DFT results

| compound | space group | functional | remark | ΔHf [eV atom⁻¹] |
|---|---|---|---|---|
| Sr2SbNbTe6 | P-3m1 | PET-OMat-S (machine-learned potential) | - | -0.59 |
| monoclinic NbTa2PAs2 | Pm, monoclinic | SevenNet-l3i5 (machine-learned potential) | - | -0.35 |
| hexagonal GaBNP | P-6m2, hexagonal | rev-vdW-DF2 | - | 1.48 |
| TaZrSe4 | P-3m1 | PET-OMat-S (machine-learned potential) | doubtful: it includes the strain energy of another functional's geometry | -0.96 |